Computed values

CsRb2AuC4N4 (Cc) / DFT-HSE06 / highest zone-center phonon frequency of the computed cell: 2189 1/cm / ΔE_mix vs. R3c Cs3AuC4N4 and R3c Rb3AuC4N4: 2.468 meV/atom
monoclinic AsTeCl (#12) / HSE06+D3(BJ) / highest zone-center phonon frequency of the computed cell: 252.4 1/cm
tetragonal Ti3Ni2In (#123) / PET-OMat-S (machine-learned potential) / highest zone-center phonon frequency of the computed cell: 291.0 1/cm
trigonal Cu2Al3 (#164) / PET-OMat-S (machine-learned potential) / highest zone-center phonon frequency of the computed cell: 343.9 1/cm
monoclinic AlGa3N2PAs (#8) / SevenNet-l3i5 (machine-learned potential) / highest zone-center phonon frequency of the computed cell: 481.5 1/cm / ΔE_mix vs. I-42m Ga4N2PAs and I-42m Al4N2PAs: -4.329 meV/atom
monoclinic ordered CdGe0.5Sn1.5Se3 (#12) / PET-OMAD-S (machine-learned potential) / highest zone-center phonon frequency of the computed cell: 150.5 1/cm
Ra2SrCaBr8 (C2/m) / DFT-r2SCAN / highest zone-center phonon frequency of the computed cell: 154.5 1/cm / ΔE_mix vs. R-3m RaSrBr4 and R-3m RaCaBr4: 1.414 meV/atom
tetragonal ordered Hf0.5Ti0.5RhAs (#115) / DFT-PBEsol / highest zone-center phonon frequency of the computed cell: 270.4 1/cm / ΔE_mix vs. F-43m TiRhAs and F-43m HfRhAs: 8.770 meV/atom
monoclinic ordered In0.75Ga0.25P0.5Sb0.5 (#5) / DFT-HSE06 / highest zone-center phonon frequency of the computed cell: 335.4 1/cm / ΔE_mix vs. I-42d In2PSb and I-42d Ga2PSb: 8.100 meV/atom
Y4Si3Ge (Cm) / PET-OMat-S (machine-learned potential) / highest zone-center phonon frequency of the computed cell: 321.2 1/cm / ΔE_mix vs. Cmcm YSi and Cmcm YGe: 6.377 meV/atom
monoclinic AuSn2Bi (#12) / PET-OMat-S (machine-learned potential) / highest zone-center phonon frequency of the computed cell: 114.1 1/cm
monoclinic BaMnSO (#11), (010) biaxial strain, ε∥ = +2%, ε⊥ = 0 / DFT-PBEsol (remark: doubtful: it relaxed to a cell whose proportions differ from the given one's by over 8%) / highest zone-center phonon frequency of the computed cell: 620.6 1/cm / maximum local spin moment: 3.490 μB / elastic strain energy: 7.400 meV/atom / mean in-plane normal stress in the tension-positive convention: 2.949 GPa
tetragonal NaZnBN2 (#119) / DFT-r2SCAN / highest zone-center phonon frequency of the computed cell: 1735 1/cm
Cd2CuInSe4 (Cm) / rev-vdW-DF2 / highest zone-center phonon frequency of the computed cell: 196.7 1/cm
RbTlIn2Se2 (P-1) / DFT-PBEsol / highest zone-center phonon frequency of the computed cell: 178.3 1/cm
MgZn3Hg2O6 (Pm) / DFT-r2SCAN / highest zone-center phonon frequency of the computed cell: 682.2 1/cm / ΔE_mix vs. R-3m Zn2HgO3 and R-3m Mg2HgO3: -0.877 meV/atom
Ga4As2PSb (I-4) / BEEF-vdW / highest zone-center phonon frequency of the computed cell: 316.8 1/cm / ΔE_mix vs. I-42m Ga4P3Sb and I-42m Ga4As3Sb: 5.390 meV/atom
orthorhombic BiSbF6 (#38) / DFT-PBEsol / highest zone-center phonon frequency of the computed cell: 419.9 1/cm
scheelite-type YVO4 (I41/a) / r²SCAN+D3(BJ) / highest zone-center phonon frequency of the computed cell: 852.6 1/cm
scheelite-type barium molybdate / DFT-PBEsol / highest zone-center phonon frequency of the computed cell: 892.5 1/cm
monoclinic Ag2SnSeSTe (#9) / SOGGA / highest zone-center phonon frequency of the computed cell: 334.0 1/cm
rhombohedral AgVO3 (silver metavanadate) (#148) / PBE0 / highest zone-center phonon frequency of the computed cell: 851.6 1/cm
Ba2SnF8 (C2/m) / r²SCAN+D3(BJ)-ATM / highest zone-center phonon frequency of the computed cell: 597.8 1/cm
triclinic KICl (#1) / DFT-r2SCAN / highest zone-center phonon frequency of the computed cell: 278.6 1/cm / ΔE_mix vs. C2/m KCl2 and C2/m KI2: -25.43 meV/atom